{"compound": "Si(100)-(2×1), with one Cl on each dimer atom", "system": "reaction Cl* + PH3 → PH2* + HCl, 1.18 nm² cell, gas at 10 Pa", "method": "transition-state theory on rev-vdW-DF2//r²SCAN+rVV10", "remark": "this method missed its lab check on sticking probabilities", "log10 of the site-normalized net reaction rate in s⁻¹ at 150 °C, with competing channels neglected": -8.3, "log10 of the site-normalized net reaction rate in s⁻¹ at 250 °C, with competing channels neglected": -6.6, "log10 of the site-normalized net reaction rate in s⁻¹ at 350 °C, with competing channels neglected": -5.3, "log10 of the site-normalized net reaction rate in s⁻¹ at 450 °C, with competing channels neglected": -4.4}
{"compound": "Pd 3-mer on monolayer hexagonal BN", "system": "lowest-energy structure found, unreacted with the surface", "method": "DFT-PBEsol", "remark": "the same calculation in r2SCAN+rVV10 missed its lab check", "energy gain per atom on clustering of isolated adatoms (positive if clustering is favorable) [eV]": 0.60, "single-atom removal energy, referenced to an isolated adatom on the surface [eV]": 1.25, "energy per atom relative to the bulk metal [eV]": 2.49, "mean adsorption energy per atom relative to free atoms (positive = exothermic) [eV]": 1.95}
{"compound": "gas-phase reaction TiBr4 + SiH4 → TiHBr3 + SiH3Br", "method": "ωB97M(2)//PBE0-D3(BJ)", "remark": "not checked against measurements", "apparent enthalpy barrier of the single step at 298 K, relative to infinitely separated reactants [kJ/mol]": 128.8}
{"compound": "carbon interstitial at the Σ75 asymmetric grain boundary (3 -4 0)/(2 -11 10) in face-centered cubic iridium, misorientation angle 52.2°", "system": "ML-potential energy ranking 82 of 160 (1 = lowest energy), solute loading 0.9 atoms per nm²", "method": "DFT-r2SCAN", "minimum C-Ir distance [angstrom]": 1.91, "Bader charge on the carbon solute [e]": -0.49, "volume of the Voronoi polyhedron around the C solute [Å³]": 11.7}
{"compound": "amorphous InGaZnO4 (cooled at 270 K/ps)", "system": "O atom (bonded to 1 In and 2 Ga; 3.28 Å from the defect) at an O vacancy (charge 0; the missing O was bonded to 2 In and 1 Ga; nearest metals Ga at 1.7 Å, In at 2.0 Å, In at 2.5 Å, Zn at 2.9 Å and In at 3.0 Å)", "method": "DFT-r2SCAN", "remark": "such values missed their lab check; a learned potential made the glass", "¹⁷O QCC (C_Q) [MHz]": 4.46, "η_Q": 0.44}
{"compound": "gas-phase ion-pair formation e⁻ + WOCl4(SMe2) → WCl4(SMe2)⁺ + O⁻ + e⁻", "method": "PBE0-D3(BJ)//ωB97X-D3(BJ)", "remark": "not checked against measurements", "E_th (thermochemical, 0 K) [eV]": 11.58}
{"compound": "alpha-quartz SiO2", "space_group": "No. 154", "system": "(Hf_{Si} + P_{Si}) complex, charge +1, atom: O with 1 P at 1.51 Å and 1 Hf at 2.00 Å, 1.5 Å from the defect", "method": "PBEsol ΔSCF on r²SCAN geometries", "remark": "such values missed their lab check", "ΔBE(O 1s) vs. defect-free bulk [eV]": 1.61}
{"compound": "electron-induced heterolytic cleavage IrO2H → Ir(O)H⁺ + O⁻ in the gas phase", "method": "r²SCAN-D4//ωB97X-D3(BJ)", "remark": "not checked against measurements", "E_th (thermochemical, 0 K) [eV]": 13.98}
{"compound": "a parallel bilayer of H-MoTe2 sliding from AbA BcB to AbA CaC stacking", "system": "under a vertical pressure of 1 GPa, sites lettered from the bottom, anions in capitals", "method": "DFT (LDA)", "remark": "not checked against measurements", "C11 component of the monolayer's 2D stiffness tensor [N/m]": 96.5, "C12 component of the monolayer's 2D stiffness tensor [N/m]": 20.2}
{"compound": "wurtzite AlN", "space_group": "No. 186", "system": "(Ga_{Al} + O_{N}) complex, charge +1, atom: N with 3 Al at 1.89 to 1.90 Å and 1 Ga at 1.90 Å, 1.9 Å from the defect", "method": "PBEsol ΔSCF on r²SCAN geometries", "remark": "such values missed their lab check", "ΔBE(N 1s) vs. defect-free bulk [eV]": 0.72}
{"compound": "In-Ga-Zn oxide (amorphous, 1:3:2 metal atomic ratio)", "system": "O atom (neighbours Ga at 1.85 Å (which has 4 O), Ga at 1.86 Å (4 O), In at 2.30 Å (6 O); 2.38 Å from the defect) at an O vacancy (charge 0; the missing O was bonded to 1 In and 3 Ga; nearest metals Ga at 1.4 Å, Ga at 1.5 Å, Ga at 2.4 Å, In at 2.4 Å and Ga at 3.2 Å)", "method": "r²SCAN with half a core hole", "remark": "such values missed their lab check; a learned potential made the glass", "O K-edge XANES onset shift (same atom, with defect minus without) [eV]": -0.12, "O K-edge absorption centroid shift relative to the same atom without the defect [eV]": -0.27}
{"compound": "SiH2 adsorbate on NiSi2(111), Si-terminated", "method": "RPBE//rev-vdW-DF2", "remark": "the same calculation in rev-vdW-DF2 missed its lab check", "formation energy relative to SiH4(g) and H2(g) [eV]": 0.04}
{"compound": "initially clean wurtzite ZnO (10-10) with 1.5 O per nm² replaced by Cl at 2 Cl per O", "system": "reaction O(surface) + 2 HCl(g) → 2 Cl(surface) + H2O(g), 1.34 nm² slab cell", "method": "HSE06//r²SCAN+rVV10", "remark": "not checked against measurements", "average reaction energy from zero to this coverage [eV]": -2.25, "ΔE_r averaged over the coverage interval starting at 0.7 nm⁻² and ending at this coverage [eV]": -2.22}
{"compound": "gaseous RuCl2(CO)⁻", "system": "doublet, anion of: carbonyldichlororuthenium", "method": "ωB97X-D3(BJ)", "zero-point vibrational energy [eV]": 0.280, "lowest harmonic vibrational frequency [cm-1]": 82, "highest ν_harm [cm-1]": 1990}
{"compound": "gaseous IrF3⁻", "system": "quartet, anion of: iridium trifluoride", "method": "ωB97X-D3(BJ)", "remark": "a ground state's spin is unsure", "shortest Ir–F bond length (central atom to ligand) [angstrom]": 1.904, "longest center-to-ligand Ir–F distance [angstrom]": 2.077, "smallest fluorine–iridium–fluorine angle [deg]": 96, "maximum F–Ir–F valence angle [deg]": 167}
{"compound": "amorphous indium gallium oxide (1:5 In:Ga) with one O replaced by F", "system": "in place of an O atom that had three Ga neighbors at 1.85, 1.85 and 1.89 Å, Fermi level at the bottom of the conduction band, with 1/2 F2 and 1/2 O2 as references", "method": "DFT-r2SCAN", "remark": "a learned potential made the glass; not checked against measurements; one site in one model; the ion has left its site, so it's more like an interstitial near a neutral vacancy", "defect formation energy, q = -1 [eV]": 0.90}